{"formula": "near-interface Ga dangling bond with three N back-bonds at SiO2 on both polar faces of GaN", "case": "0.7 Å into the GaN from interface 1, the Ga face, (0001), of GaN against SiO2, total charge 0, reaction: Ga• + H2 → Ga-H + H", "xc": "r2SCAN+rVV10", "remark": "one path at one site in one model; the released atom ends up bonded, not free; not checked against measurements", "forward barrier [eV]": 0.82, "reverse barrier [eV]": 0.21, "reaction energy (final less initial state) [eV]": 0.61}
{"formula": "B_Mo defect at a depth of 0.1 Å in Mo/Si-terminated tetragonal MoSi2(110)", "case": "B moves off-site on relaxation", "xc": "rev-vdW-DF2", "height of B above the clean surface's top atoms [Å]": -0.55, "displacement of B from the lattice site [Å]": 0.92, "distance from B to the nearest Si [Å]": 2.12, "distance from B to the nearest Mo [Å]": 2.33, "Bader charge of B [e]": -1.06, "largest displacement of a host atom [Å]": 0.23}